AlBP2 [P-4m2, tetragonal] | r2SCAN (remark: doubtful: the cell and its end members may not have kept one structure) | mixing enthalpy with respect to F-43m BP and F-43m AlP: 276.8 meV atom⁻¹